DFT results

C5H3CuIN3S (P21/c) was studied in r²SCAN+rVV10, where its bulk modulus equals 15 GPa. Sc2PdZn3 (Fmmm) was studied in r2SCAN, where its electrons per atom (filled shells, Sc 3d) equals 2.0, its band centre from the Fermi level (filled shells, Sc 3d) equals -1.78 eV, its electrons per atom (filled shells, Pd 4d) equals 9.4, its band centre from the Fermi level (filled shells, Pd 4d) equals -3.26 eV, its electrons per atom (filled shells, Zn 3d) equals 9.9 and its band centre from the Fermi level (filled shells, Zn 3d) equals -7.28 eV. Within r²SCAN+U+rVV10, Rb2TlCrBr6 (P21/c) is found to have an energy above hull of 29 meV/atom, a density of 4.51 g/cm³ and a formation energy with spin-orbit coupling of -1.368 eV/atom. Nb2P5 (Pnma) was studied in r2SCAN, where its electrons per atom (filled shells, Nb 4d) equals 4.3, its band centre from the Fermi level (filled shells, Nb 4d) equals -3.55 eV, its electrons per atom (filled shells, P 3p) equals 3.4 and its band centre from the Fermi level (filled shells, P 3p) equals -4.56 eV. Cs2KCrBr6 (Fm-3m) was studied in r²SCAN with spin–orbit coupling, where its magnetic anisotropy constant equals -0.0032 MJ/m³ and its magnetic anisotropy energy equals -0.0068 meV per magnetic atom. Within r2SCAN, Sr2CaRh4As3 (P-4m2) is found to have a shear modulus of 44.3 GPa, a Young's modulus of 116 GPa, a Poisson ratio of 0.31, a density of 7.23 g/cm³, a hydrostatic bulk modulus of 102 GPa and a universal anisotropy index of 0.22. Within r2SCAN, NaPu(CO3)2 (Pmc21) is found to have a hole mass (along b) of 14 m_e. SrMg2Au2Zn2 (R-3m) was studied in r2SCAN, where its elastic constant (C11) equals 123 GPa, its elastic constant (C12) equals 60.2 GPa, its elastic constant (C13) equals 30.9 GPa, its elastic constant (C33) equals 72.3 GPa, its elastic constant (C44) equals 15.7 GPa and its elastic constant (C14) equals 1.4 GPa. CrNi9Si2 (P4/mmm) was studied in r2SCAN, where its shear modulus equals 106 GPa, its Young's modulus equals 274 GPa, its Poisson ratio equals 0.30, its density equals 8.33 g/cm³, its hydrostatic bulk modulus equals 226 GPa and its universal anisotropy index equals 0.81. Mg2In2Bi3 (P-1) was studied in r²SCAN+rVV10, where its plasma frequency equals 4.04 eV, its rms Fermi velocity equals 8.25 ×10⁵ m/s, its resistivity times mean free path equals 26.8 ×10⁻¹⁶ Ω m², its lowest plasma frequency equals 2.19 eV, its highest plasma frequency equals 5.31 eV and its resistivity times mean free path along best axis equals 16.4 ×10⁻¹⁶ Ω m². SnCl4·5H2O (C2/c) was studied in r²SCAN+rVV10, where its nearest neighbours (O–H) equals 0.97 Å, its nearest neighbours (Sn–O) equals 2.11 Å, its nearest neighbours (H–Cl) equals 2.25 Å and its nearest neighbours (Sn–Cl) equals 2.41 Å. Mn2FeCo2IrAl2 (P-4m2) was studied in r2SCAN, where its nearest neighbours (Mn–Co) equals 2.50 Å, its nearest neighbours (Mn–Fe) equals 2.50 Å, its nearest neighbours (Co–Al) equals 2.53 Å and its nearest neighbours (Ir–Al) equals 2.53 Å.